transition-state theory on optB88-vdW//r2SCAN+rVV10 (no better than guessing on published processes) run on bare Ru(0001) versus methylated amorphous SiO2 (a model of SiOCH), with 2.8 Si-CH3 and 1.4 OH per nm², initial uptake of bis(ethylcyclopentadienyl)ruthenium after the inhibitor benzenethiol (100 Pa; a layer with a one-molecule gap in each cell wherever it stays), precursor at 10 Pa (remark: r2SCAN+rVV10 missed its lab check on sticking probabilities; first steps on ideal surfaces, not a film's selectivity; one patch of a glass that a learned potential made; the slab may have a lower form; this approach missed its lab check on selectivity; uptake on Ru(0001) may be too high; uptake on SiOCH may be too high) finished: lg of the substrate-to-substrate uptake rate ratio, Ru(0001) divided by SiOCH, T = 250 °C = 14.6, lg of the substrate-to-substrate uptake rate ratio, Ru(0001) divided by SiOCH, T = 350 °C = 11.9